Simulation summary

When the magnesium-titanium pair (Mg(Al)–Ti(Al)) in 2H-AlN (charge -1, spin 1/2, about Cs symmetry, nucleus: Ti with 4 N at 1.90 to 2.09 Å, part of the defect and with the most spin) is calculated with r2SCAN on HSE06 geometries (remark: transition-metal guests' couplings missed their lab check; the orbital term is left out, and may be large; in a test radical the isotropic part was over 25% off the all-electron value), the A_dip(⁴⁷Ti) (A∥ = A_iso + 2A_dip) is 14.4 MHz. We ran DD-PBE0 on HSE06 geometries on the titanium-fluorine pair (Ti(Hf)–F(i)) in monoclinic HfO2 (P21/c) (charge -2, spin 1/2, about C1 symmetry, nucleus: Ti with 7 O at 1.97 to 2.39 Å, part of the defect and with the most spin) (remark: transition-metal guests' couplings missed their lab check; the orbital term is left out, and may be large) and found that its A_dip(⁴⁷Ti) (A∥ = A_iso + 2A_dip) is 16.2 MHz. When the aluminum-fluorine pair (Al(Ti)–F(O)) in rutile (TiO2) (charge -1, spin 1/2, about C1 symmetry, nucleus: Ti with 6 O at 1.92 to 2.00 Å, 3.57 Å from the atom with the most spin, mean of 2 alike) is calculated with DD-PBE0 on HSE06 geometries (remark: hardly checked against measurements for such a metal; the orbital term is left out, and may be large), the A_dip(⁴⁷Ti) (A∥ = A_iso + 2A_dip) is -0.45 MHz. When the carbon-titanium pair (C(Si)–Ti(Si)) in β-Si3N4 (P63/m) (charge -3, spin 1/2, about C1 symmetry, nucleus: Ti with 4 N at 1.91 to 2.07 Å, part of the defect and with the most spin) is calculated with r2SCAN on HSE06 geometries (remark: transition-metal guests' couplings missed their lab check; the orbital term is left out, and may be large; in a test radical the isotropic part was over 25% off the all-electron value), the A_dip(⁴⁷Ti) (A∥ = A_iso + 2A_dip) is 14.0 MHz. We ran PBEsol on HSE06 geometries on interstitial titanium (Ti(i)) in zincblende GaAs (charge +2, spin 1, about C3v symmetry, nucleus: Ti with 4 Ga at 2.66 to 2.71 Å and 6 As at 2.79 to 2.87 Å, part of the defect and with the most spin) (remark: transition-metal guests' couplings missed their lab check; the orbital term is left out, and may be large) and found that its A_dip(⁴⁷Ti) (A∥ = A_iso + 2A_dip) is 3.50 MHz.